Sr3Au6Zn3AlGa2 (F222), (010) biaxial strain, ε = -1% by DFT-r2SCAN -> lattice parameter a 6.124 Å, b lattice parameter 11.49 Å, lattice parameter c 18.26 Å, mass per unit volume 9.343 g/cm3, mean NN distance 2.745 Å, minimum first-shell coordination distance d_min of Zn 2.600 Å
L12 Cu3Al (Pm-3m) by WC -> near-Fermi-level density of states (DOS, window half-width ≈ 0.2 eV) 0.297 states/eV per atom, average vF 10.57 10⁵ m/s
TaRuCo2 (I4/mmm), +1.6% biaxial strain in the (001) plane, other dimensions held by DFT-r2SCAN -> mean NN distance 2.642 Å, minimum first-shell coordination distance d_min of Ru 2.642 Å, largest Ru–ligand distance in the first coordination shell 2.663 Å
HfZr2VN4 (Cm), uniaxially strained by -0.75% along [100] by PET-OMat-S (machine-learned potential) -> cell volume per atom 11.2 Å3/atom